Calculated properties

With BLYP, we obtain for MoIr3 (space group P63/mmc) (-1.5% biaxial strain in the (0001) plane) (remark: doubtful: the average over energy may be far from the value at the Fermi level itself, and can even change the other way) an electronic DOS in a window of about ±0.2 eV centered on the Fermi energy of 0.620 states/eV per atom.

With r2SCAN, we obtain for CsCl-type RuTi (sheared by +2.25% between the [110] and [001] axes) an electronic DOS in a window of about ±0.2 eV centered on the Fermi energy of 0.223 states/eV per atom, a Fermi-surface average of v_F of 7.446 10⁵ m/s, an E(ε) − E(0) of 2.158 meV per atom and a shear stress of 2.060 GPa.

With r2SCAN, we obtain for ZnRu4Hf3 (space group R-3m, no. 166) an electronic DOS in a window of about ±0.2 eV centered on the Fermi energy of 0.474 states/eV per atom.

Calculations on Pd2Si (space group P-62m, no. 189) (biaxially strained by -3% in the (11-20) plane, cell otherwise fixed) with TM yield an electronic DOS in a window of about ±0.2 eV centered on the Fermi energy of 0.195 states/eV per atom.

With optPBE-vdW, we obtain for RhBaSeO6 (space group P312, no. 149) (remark: doubtful: the average over energy may be far from the value at the Fermi level itself, and can even change the other way) an electronic DOS in a window of about ±0.2 eV centered on the Fermi energy of 0.542 states/eV per atom.

Calculations on VCa2O4 (space group I4/mmm, no. 139) with WC yield an electronic DOS in a window of about ±0.2 eV centered on the Fermi energy of 0.295 states/eV per atom, a spin polarization around the Fermi energy of 83.24 % and a maximum site-projected spin moment of 0.704 μB.

Calculations on Pb4Ni3Pt2 (space group P3m1, no. 156) with mBEEF yield an electronic DOS in a window of about ±0.2 eV centered on the Fermi energy of 0.503 states/eV per atom.

Calculations on Ta4P5 (space group I4/m) with SOGGA yield an electronic DOS in a window of about ±0.2 eV centered on the Fermi energy of 0.480 states/eV per atom.

Calculations on Al4AuSc2Ge2 (space group I4/mmm, no. 139) (lattice parameters set to Sc2NiAl4Ge2 values) with r2SCAN yield an electronic DOS in a window of about ±0.2 eV centered on the Fermi energy of 0.340 states/eV per atom.

Calculations on ZnPbTe2 (space group P4/mmm, no. 123) with SOGGA yield an electronic DOS in a window of about ±0.2 eV centered on the Fermi energy of 0.295 states/eV per atom, a Fermi-surface average of v_F of 6.276 10⁵ m/s, an isotropic shear modulus μ (Hill approximation) of 22.44 GPa, an E_VRH of 58.75 GPa, an elastic stiffness c11 of 77.08 GPa and an elastic stiffness c12 of 48.83 GPa.

Calculations on ε-NbN with TM yield an electronic DOS in a window of about ±0.2 eV centered on the Fermi energy of 0.534 states/eV per atom.

With r2SCAN, we obtain for BiInZr4 (space group Cmmm, no. 65) (biaxial ε_∥ = +1%, (100) plane) an electronic DOS in a window of about ±0.2 eV centered on the Fermi energy of 0.617 states/eV per atom, an E(ε) − E(0) of 2.598 meV per atom and a half-trace of the in-plane stress tensor (compression negative) of 1.776 GPa.

With mTASK, we obtain for Ga2Pu (space group P6/mmm, no. 191) an electronic DOS in a window of about ±0.2 eV centered on the Fermi energy of 0.810 states/eV per atom, a Fermi-surface average of v_F of 2.620 10⁵ m/s, a spin polarization around the Fermi energy of 59.74 % and a maximum site-projected spin moment of 5.651 μB.

With r2SCAN, we obtain for Co5Ti3 (space group Cmmm, no. 65) an electronic DOS in a window of about ±0.2 eV centered on the Fermi energy of 0.529 states/eV per atom, a spin polarization around the Fermi energy of 5.67 % and a maximum site-projected spin moment of 1.194 μB.

With LDA, we obtain for NiTa3W2 (space group P4/mmm, no. 123) (sheared by +4.5% between the [001] and [100] axes) an electronic DOS in a window of about ±0.2 eV centered on the Fermi energy of 0.919 states/eV per atom, an E(ε) − E(0) of 7.758 meV per atom and a shear stress of 3.596 GPa.

Calculations on Cu4BaAs2 (space group R-3m, no. 166) (biaxial ε_∥ = +0.8%, (0001) plane) with HSE06 yield an electronic DOS in a window of about ±0.2 eV centered on the Fermi energy of 0.119 states/eV per atom.

Calculations on AuHf4GeC2 (space group P-6m2, no. 187) (biaxial ε_∥ = -3%, (0001) plane) with HSE06 yield an electronic DOS in a window of about ±0.2 eV centered on the Fermi energy of 0.406 states/eV per atom, an E(ε) − E(0) of 30.38 meV per atom and a half-trace of the in-plane stress tensor (compression negative) of -10.53 GPa.

With r2SCAN+rVV10, we obtain for AuTa4C2As (space group P-6m2, no. 187) (biaxial ε_∥ = -0.8%, (0001) plane) (remark: doubtful: the average over energy may be far from the value at the Fermi level itself, and can even change the other way) an electronic DOS in a window of about ±0.2 eV centered on the Fermi energy of 0.354 states/eV per atom.

Calculations on Mg2GaZr (space group I4/mmm, no. 139) with r2SCAN yield an electronic DOS in a window of about ±0.2 eV centered on the Fermi energy of 0.887 states/eV per atom and a Fermi-surface average of v_F of 3.641 10⁵ m/s.

With r2SCAN, we obtain for Al3Co2 (space group P-3m1, no. 164) (biaxial ε_∥ = +1%, (11-20) plane) an electronic DOS in a window of about ±0.2 eV centered on the Fermi energy of 0.772 states/eV per atom, an E(ε) − E(0) of 2.471 meV per atom and a half-trace of the in-plane stress tensor (compression negative) of 2.946 GPa.

Calculations on Au6InSn (space group Cmmm) (+2.25% shear strain between [100] and [010]) with AM05 yield an electronic DOS in a window of about ±0.2 eV centered on the Fermi energy of 0.371 states/eV per atom.

Calculations on Ga2Ni4La2Ca (space group C2/m, no. 12) (sheared by +2.25% between the [001] and [010] axes) with TASK yield an electronic DOS in a window of about ±0.2 eV centered on the Fermi energy of 0.561 states/eV per atom.

Calculations on Pd2Pt5Nb (space group I4/mmm, no. 139) (lattice parameters set to NbPt5Cu2 values) with LDA yield an electronic DOS in a window of about ±0.2 eV centered on the Fermi energy of 0.846 states/eV per atom.

Calculations on GaInAsSb (space group P4/mmm, no. 123) with PBEsol+SOC yield an electronic DOS in a window of about ±0.2 eV centered on the Fermi energy of 0.521 states/eV per atom and a Fermi-surface average of v_F of 8.306 10⁵ m/s.

Calculations on In2AlMnBa (space group P4/mmm, no. 123) with optB86b-vdW+U yield an electronic DOS in a window of about ±0.2 eV centered on the Fermi energy of 0.451 states/eV per atom.

Calculations on Ti3GeO (space group Pm-3m) (on the lattice of Ti3PbO) with r2SCAN+rVV10 yield an electronic DOS in a window of about ±0.2 eV centered on the Fermi energy of 0.705 states/eV per atom, a spin polarization around the Fermi energy of -10.19 % and a maximum site-projected spin moment of 0.835 μB.

Calculations on α-MoB (-4.5% strain along the [001] axis, no transverse cell relaxation) with r2SCAN yield an electronic DOS in a window of about ±0.2 eV centered on the Fermi energy of 0.300 states/eV per atom, an E(ε) − E(0) of 42.34 meV per atom and a σ_uniaxial (tensile > 0) of -31.10 GPa.

With r2SCAN, we obtain for V3Al (space group Pm-3n) (+0.5% biaxial strain in the (001) plane) an electronic DOS in a window of about ±0.2 eV centered on the Fermi energy of 1.684 states/eV per atom and a half-trace of the in-plane stress tensor (compression negative) of -1.266 GPa.

Calculations on B2 GaRu (space group Pm-3m, no. 221) (biaxial ε_∥ = -1.5%, (001) plane) with r2SCAN yield an electronic DOS in a window of about ±0.2 eV centered on the Fermi energy of 0.816 states/eV per atom, a Fermi-surface average of v_F of 5.167 10⁵ m/s, an E(ε) − E(0) of 6.554 meV per atom and a half-trace of the in-plane stress tensor (compression negative) of -5.052 GPa.

With LAK, we obtain for Rh2Ta (space group Immm, no. 71) (lattice parameters set to TaPd2 values) an electronic DOS in a window of about ±0.2 eV centered on the Fermi energy of 0.988 states/eV per atom and a Fermi-surface average of v_F of 3.277 10⁵ m/s.

Calculations on Zr4C2SbS (space group P-6m2, no. 187) with HSE06 yield an electronic DOS in a window of about ±0.2 eV centered on the Fermi energy of 0.306 states/eV per atom.

Calculations on Al4Cu5Pt (space group P3m1, no. 156) (biaxial ε_∥ = -1.2%, (0001) plane) with r2SCAN+D3(BJ)-ATM+SOC (remark: doubtful) yield an electronic DOS in a window of about ±0.2 eV centered on the Fermi energy of 0.288 states/eV per atom.